Calculated properties

Crystal, Space group, Case, Functional, Remark, Formation energy per atom [eV/atom]
VTe2H, R3m, "sheet, 1 layer", rVV10, -, -0.11
TaCo₅, "Cmmm, #65", -, HSE, doubtful: it includes the strain energy of another functional's geometry, -0.03
NiAg8, I4/mmm, -, GGA-PBEsol, -, 0.08
ZrV2N4, Cmcm, -, PET-OMat-S (machine-learned potential), -, -1.14
MgSc₂Au, "P4/mmm, #123", -, vdW-DF-C09, -, -0.44
HgIn₂PbCl₄, "C2/m, #12", -, GGA-PBEsol, -, -0.82
Hf2Pt2Se3Te5, Cm, -, r2SCAN+rVV10, -, -0.75
Ca₂Ni, "Cmcm, #63", -, GGA-PBEsol, -, -0.07
Bi₂Se₃O₁₀, "C2/c, #15", -, mBEEF, doubtful: it includes the strain energy of another functional's geometry, -1.08
Mg2Sc2Ag3, R-3m, -, vdW-DF, doubtful: it includes the strain energy of another functional's geometry, -0.17
Ca₂Mn₃O₈, "C2/m, #12", -, GGA-PBEsol, not the ground state, -2.27
CuAg3Al4O8, R-3m, -, LDA, doubtful: it includes the strain energy of another functional's geometry, -2.25
Pt₈AgAu, "P2/m, #10", -, TM, -, 0.01
Nb₃W₂, "C2/m, #12", -, MACE-MPA-0 (machine-learned potential), -, -0.05
Ru5Co4Ni, P4/m, -, TM, doubtful: it includes the strain energy of another functional's geometry, 0.18
Zr₈Au, "I4/mmm, #139", -, r²SCAN, -, -0.08
Ba₃AsPS₈, "P3m1, #156", -, GGA-PBEsol, -, -1.21
Ba₄Ag₂N, "P2₁/m, #11", -, MS-PBEl, doubtful: it includes the strain energy of another functional's geometry, -0.29
Be₂SnPbSb₄, "I4̄, #82", -, HSE, doubtful: it includes the strain energy of another functional's geometry, 0.01
Cd2Hg2ZnS5, Cm, -, PET-OMAD-S (machine-learned potential), -, -0.48
AlB₃PSbAs₂, "Cm, #8", -, r²SCAN, -, 0.07
Mg4Pd5Au, P4/mmm, -, GGA-PBEsol, -, -0.60
InAlTe3, P21/c, -, LDA, doubtful: it includes the strain energy of another functional's geometry, -0.28
Ag2GeTe3, Cmc21, -, HSE, -, -0.16